MnCo3 (No. 123) by MEAM (force field) -> lowest optical-branch frequency at the BZ center (negative for an imaginary mode) 190.0 cm^-1
SnGeSe4 (P-3m1), neutral Ge vacancy, 36-atom cell, from the pure elements by PBE+D3(BJ) -> formation energy 1.85 eV
Mg2GeHfO6 (No. 146), Al_Hf defect, 1 of 4 replaced by DFT (PBEsol) -> energy of substitution 3.83 eV
(11-20) FeMo2 surface (No. 164), 6.5 Å thick layer by DFT (PBEsol) -> magnetic moment per atom 0.80 μ_B/atom
(10-10) w-indium nitride surface, 6.1 Å thick layer by DFT (PBE) (remark: doubtful: it includes the strain energy of another functional's geometry) -> surface energy γ 1.17 J/m2
Cs2NiPd2Se4 (Fmmm) by DFT (PBE) (remark: doubtful) -> mh* (harmonic average over directions) 2.304 m0
D03 Mg3La by DFT (PBEsol) -> formation energy per atom -0.13 eV/atom [lab value: formation enthalpy -53.6 kJ/mol, or -0.139 eV/atom]
Ge3H, 2D sheet, H → Cl in the outermost H layer by DFT-LDA -> calculated direct band gap 0.267 eV
ordered LiTa0.5Nb0.5O3 (No. 146), Pd_Li defect (site 1 of 2), 1 of 8 replaced by DFT (PBE) -> energy of substitution 5.37 eV
TaMnSi (No. 157), Ge_Si defect (next to 6 Mn and 3 Ta), 1 of 9 replaced by DFT (PBEsol) -> electronic density of states near the Fermi level (within about 0.4 eV) 0.702 states/eV per atom, spin polarisation of the electronic states near the Fermi level 13.40 %, net spin magnetic moment per cell 5.151 Bohr magnetons, largest atomic spin magnetic moment 0.715 Bohr magnetons
Ti2NbN3 (I4/mmm), (110) surface, 6.4 Å film by DFT (PBEsol) -> mean distance to the closest neighbouring atom 2.045 Å, vertical distance between the film's topmost and bottommost nuclei 4.601 Å, minimum nearest-neighbour distance 1.975 Å
YbTe (Fm-3m), (001) surface, 9.3 Å film by r2SCAN meta-GGA -> E_vac − EF 2.84 eV
Mg3Si2GeN3P3 (No. 157) by DFT (PBEsol) -> mh* (harmonic average over directions) 0.385 m0, GH 42.68 GPa, VRH Young's modulus 110.1 GPa, highest phonon frequency at q = 0 for the cell used in the calculation 908.0 cm^-1, Poisson's ratio (Hill) 0.290, polycrystalline P-wave velocity 7.045 km s⁻¹
CaPt5 (No. 191) by DFT (PBE) -> electronic density of states near the Fermi level (within about 0.4 eV) 0.657 states/eV per atom
Ga2AlAs2Sb (P1), neutral Ga vacancy (site 2 of 4), 24-atom cell by DFT (PBE) -> mean outward NN displacement Δr around the defect -0.217 Å, largest atomic shift in the host crystal 0.379 Å
Co2HfSi2 (I4/mmm), Ni substituting for Co, 1 in 10 by DFT (PBEsol) -> electronic density of states near the Fermi level (within about 0.4 eV) 0.568 states/eV per atom
rock-salt gallium nitride (No. 225), N_i^0 defect, Ga-rich environment, 32 atoms per supercell by DFT (PBE) -> formation energy 3.20 eV
ordered Mg0.25Zn0.375Cd0.375O (No. 6) by MACE-MPA-0+D3(BJ) (machine-learned potential) -> transverse sound velocity vt of the polycrystalline aggregate 2.306 km s⁻¹, elastic Debye temperature θD 324.6 K
(100) KAuS surface (No. 63), 15.7 Å thick layer by r2SCAN+D4 -> surface energy γ 0.29 J/m2
(10-10) CrFeSb2 surface (No. 164), 3.4 Å thick layer by DFT (PBEsol) -> electronic density of states near the Fermi level (within about 0.2 eV) 1.158 states/eV per atom, spin polarisation of the electronic states near the Fermi level -18.15 %, largest atomic spin magnetic moment 3.231 Bohr magnetons
wurtzite CdTe (P63mc), (11-20) surface, 9.2 Å film by HSE06@PBE -> calculated energy gap 2.37 eV [lab value: CdTe (hexagonal, P63mc): optical gap 1.41 eV (SILAR-grown polycrystalline film, 272 nm thick, grain size about 22 nm)]
(11-20) GaAlO3 surface (No. 161), 4.9 Å thick layer by PBE+D3(BJ) (remark: doubtful: it includes the strain energy of another functional's geometry) -> surface energy γ 1.89 J/m2
Al4N3P (P-43m), neutral Ar interstitial, 64-atom cell by HSE06 hybrid DFT (remark: doubtful: the cells may differ in a second way, such as a distortion that only some of them made, so their differences needn't come from the stated change) -> calculated max. energy gap near EF 2.472 eV, calculated HOMO-LUMO gap 2.472 eV
t-hafnium oxide, F_O defect, 1 of 16 replaced by SevenNet-l3i5 (machine-learned potential) -> energy of substitution 0.64 eV